## zinc fluorotitanate (ZnTiF6) [#163], hafnium-on-titanium substitution, substitution level 1/6
PBE0 results
calculated widest DOS gap near the Fermi level EF: 7.544 eV
calculated gap between the highest occupied and lowest unoccupied levels: 7.544 eV